Computed values

With r2SCAN+rVV10, we obtain for Fm-3m NaBr(100) on an I-42m Ag2ZnSnS4(110) substrate a W_sep of 0.202 J m-2, a shortest interfacial contact distance of 2.72 Å and a dipole-induced potential shift at the interface of -1.01 eV.
With r2SCAN+rVV10, we obtain for Fm-3m SrO(100) on a P-4m2 InGaAs2(001) [zincblende (100)] substrate a W_sep of 0.850 J m-2, a shortest interfacial contact distance of 1.93 Å and a dipole-induced potential shift at the interface of -2.80 eV.
Calculations on a 4H SiC(11-20)/Pbcm TlF(100) stack with r2SCAN+rVV10 with HSE06 band edges yield a ΔEv (film relative to the substrate) of 1.03 eV and a ΔEc (film relative to the substrate) of 0.676 eV.
Calculations on P6/mmm ThIr5(0001) on Fd-3m Si(100) with r2SCAN+rVV10 with HSE06 band edges (remark: this method failed a lab check: a barrier's change between two metals on one substrate) yield a Schottky barrier Φn of 0.650 eV and a Schottky barrier Φp of 0.465 eV.
Calculations on Pb on Si(001) with r2SCAN with HSE06 band edges yield a Schottky barrier Φn of 0.781 eV and a Schottky barrier Φp of 0.338 eV. As measured, Pb on Si has a Schottky barrier for electrons of 0.7 eV ((111) face, Si(111)(7x7)-Pb interface structure) and a Schottky barrier for holes of 0.55 eV (300 K).
With r2SCAN+rVV10 with HSE06 band edges, we obtain for a Fm-3m Na2Te(111)/Immm CsS(010) stack a ΔEv (film relative to the substrate) of -0.303 eV and a ΔEc (film relative to the substrate) of -0.287 eV.
With r2SCAN+rVV10, we obtain for Fm-3m KF(100) on I4/m Ba2CaWO6(001) a W_sep of 0.610 J m-2, a shortest interfacial contact distance of 2.20 Å and a dipole-induced potential shift at the interface of -2.03 eV.
With r2SCAN+rVV10, we obtain for P63/mmc WSe2(0001) on Immm CsO(010) a W_sep of 0.364 J m-2, a shortest interfacial contact distance of 3.27 Å and a dipole-induced potential shift at the interface of 1.52 eV.